First-principles data

Ti4TaN4 in I4/m
functional: r2SCAN
absorption cross section per particle volume (C_abs/V) for a small sphere immersed in water, 400 to 700 nm: 18 μm²/μm³
absorption cross section per particle volume (C_abs/V) for a small sphere immersed in water, 700 to 1350 nm: 3.7 μm²/μm³

LaNi2Zn2 in I4/mmm
functional: r2SCAN
absorption cross section per particle volume (C_abs/V) for a small sphere immersed in water, 400 to 700 nm: 15 μm²/μm³
absorption cross section per particle volume (C_abs/V) for a small sphere immersed in water, 700 to 1350 nm: 5.3 μm²/μm³

Nb2AuC in R3m
functional: r2SCAN
absorption cross section per particle volume (C_abs/V) for a small sphere immersed in water, 400 to 700 nm: 13 μm²/μm³
absorption cross section per particle volume (C_abs/V) for a small sphere immersed in water, 700 to 1350 nm: 4.6 μm²/μm³

Sc3Zn3Ga2 in Cmcm
functional: r2SCAN
absorption cross section per particle volume (C_abs/V) for a small sphere immersed in water, 400 to 700 nm: 20 μm²/μm³
absorption cross section per particle volume (C_abs/V) for a small sphere immersed in water, 700 to 1350 nm: 5.3 μm²/μm³